First-principles data

Compound & Symmetry & Theory & Remark & Result \\
\hline
BaBi$_2$S$_4$ & R$\bar{3}$m, no. 166 & LDA & - & hole conductivity effective mass (directional harmonic mean) 0.383 m_e \\
Al2GaP3Ge3S3 & P31m & BEEF-vdW & - & hole conductivity effective mass (directional harmonic mean) 0.645 m_e; highest phonon frequency at q = 0 for the cell used in the calculation 419.9 cm^-1 \\
Rb$_3$AuI$_2$ & Immm, no. 71 & PBEsol & - & hole conductivity effective mass (directional harmonic mean) 3.323 m_e; modulus of rigidity (Hill average) 5.17 GPa; Hill Young's modulus E$_H$ 13.39 GPa; ν$_H$ 0.295; longitudinal acoustic velocity (polycrystalline average) 2.046 km/s \\
B$_5$N$_3$PAs & Imm2, no. 44 & BLYP & doubtful & hole conductivity effective mass (directional harmonic mean) 0.304 m_e \\
Cs2RbPF6 & Fm-3m & r2SCAN & - & hole conductivity effective mass (directional harmonic mean) 1.761 m_e \\
Bi$_3$ScS$_3$Te$_3$ & Pm, no. 6 & r²SCAN+D3(BJ) & - & hole conductivity effective mass (directional harmonic mean) 0.291 m_e \\
Li$_2$TlAs & Fm$\bar{3}$m, no. 225 & mTASK & - & hole conductivity effective mass (directional harmonic mean) 0.064 m_e \\
Cd$_3$In$_2$GaP$_3$Se$_3$ & Cm, no. 8 & LDA & - & hole conductivity effective mass (directional harmonic mean) 0.081 m_e \\
Al2SnTe & I-42d & PBEsol & doubtful & hole conductivity effective mass (directional harmonic mean) 0.179 m_e \\
K3LuBrCl5 & P1 & PBEsol & doubtful & hole conductivity effective mass (directional harmonic mean) 2.497 m_e \\
BaMgO$_2$ & Cmcm, no. 63 & PBEsol & - & hole conductivity effective mass (directional harmonic mean) 1.355 m_e; modulus of rigidity (Hill average) 41.18 GPa; Hill Young's modulus E$_H$ 107.8 GPa; highest phonon frequency at q = 0 for the cell used in the calculation 673.4 cm^-1; ν$_H$ 0.308; longitudinal acoustic velocity (polycrystalline average) 5.345 km/s \\
KZrO$_3$ & C2/m, no. 12 & PBEsol & doubtful: two programs disagree under PBEsol & hole conductivity effective mass (directional harmonic mean) 2.692 m_e \\
ordered Sr$_2$MgSb$_{0.5}$As$_{1.5}$ & Cm, no. 8 & r²SCAN+rVV10 & - & hole conductivity effective mass (directional harmonic mean) 0.438 m_e \\
YScInN$_3$ & P3m1, no. 156 & r2SCAN & doubtful & hole conductivity effective mass (directional harmonic mean) 0.435 m_e \\
CsKMnF$_2$Cl$_4$ & I$\bar{4}$m2, no. 119 & PBEsol & doubtful & hole conductivity effective mass (directional harmonic mean) 1.377 m_e \\
Ca2GeTe3 & P-3m1 & mTASK & doubtful & hole conductivity effective mass (directional harmonic mean) 0.866 m_e \\
ordered CaOBr$_{0.25}$Cl$_{0.75}$ & Cm, no. 8 & r²SCAN+D3(BJ) & - & hole conductivity effective mass (directional harmonic mean) 2.522 m_e; highest phonon frequency at q = 0 for the cell used in the calculation 896.4 cm^-1; energy relative to the composition-weighted average of CaOCl and CaOBr in their C2/m forms 0.869 meV/atom \\
LiHfPdAl & F$\bar{4}$3m, no. 216 & mTASK & - & hole conductivity effective mass (directional harmonic mean) 0.556 m_e \\
K2NaRhF6 & Fm-3m & PBEsol & doubtful & hole conductivity effective mass (directional harmonic mean) 6.018 m_e \\
Ba3SrZn2As2Sb2 & Pm & PBEsol & doubtful: the gap is so narrow that the bands may be inverted & hole conductivity effective mass (directional harmonic mean) 0.165 m_e \\
KRbLiVTe$_4$ & I$\bar{4}$, no. 82 & SCAN+rVV10 & - & hole conductivity effective mass (directional harmonic mean) 1.150 m_e \\
GaB$_3$N$_4$ & P$\bar{4}$3m, no. 215 & GLLB-SC & - & hole conductivity effective mass (directional harmonic mean) 0.713 m_e \\
BiNbO4 & Cmc21 & TASK & - & hole conductivity effective mass (directional harmonic mean) 1.495 m_e \\
Al$_3$PAs$_2$ & Imm2, no. 44 & mBJ & - & hole conductivity effective mass (directional harmonic mean) 0.386 m_e \\